At the r2SCAN ΔSCF on r2SCAN+rVV10 geometries level, a surface Ge atom (bonded to 3 Ge, and to N of the adsorbate; 0.6 Å below the adsorbate-free surface's top heavy atom) beside intact adsorbed pyridine on clean Ge(100)-p(2×2) with buckled dimers (coverage 0.78 × 10¹⁴ cm⁻²) (remark: a 3p hole stands in for the 3d one) shows an E<sub>B</sub>(Ge 3d5/2) (adsorbate-free surface E<sub>vac</sub> = 0, calibrated to one experimental line) of 34.16 eV, a Ge 3d5/2 binding energy shift relative to the substrate peak of 0.36 eV, an initial-state part of BE(Ge 3d5/2) − BE(substrate Ge 3d5/2) of 0.22 eV and a ΔBE_final(Ge 3d5/2) vs. substrate peak of 0.14 eV.

At the r2SCAN ΔSCF on r2SCAN+rVV10 geometries level, Si0.5Ge0.5(100), with OH on each dimer's Si and H on its Ge, on alternate sides of the row (remark: one random arrangement of the alloy; a 3p hole stands in for the 3d one) shows a germanium 3d5/2 ionisation energy (interior line, approx. 6 Å below the surface, relative to vacuum, calibrated against a single measured line) of 33.32 eV.